Calculated properties

Task: estimate the r²SCAN result for WC-type TaN with O substituted on N sites at the (10-11) twin boundary (ground-state solute position, one solute per 0.90 nm² of boundary).
Answer: closest O-Ta separation at the solute atom 2.11 Å, closest O-N separation at the solute atom 2.70 Å, Bader charge of solute O -1.34 e and Voronoi atomic volume of segregated O 11.4 Å³